{"compound": "orthorhombic Na2Mn9O18 (sodium manganese oxide)", "space_group": "Pbam, no. 55", "system": "element: Na", "method": "r²SCAN+U", "calculated band gap with all the Na removed [eV]": 0.90}
{"compound": "triclinic AsMnNaO7P", "space_group": "P1, no. 1", "system": "element: Na", "method": "r²SCAN+U", "calculated band gap with all the Na removed [eV]": 1.83}
{"compound": "orthorhombic Na2NiTiO4 (sodium nickel titanium oxide)", "space_group": "Pmma, no. 51", "system": "element: Na", "method": "r2SCAN", "calculated band gap with all the Na removed [eV]": 0.83}
{"compound": "Na2Mn2O(AsO4)2", "space_group": "Cm", "system": "element: Na", "method": "r²SCAN+U", "calculated band gap with all the Na removed [eV]": 0.57}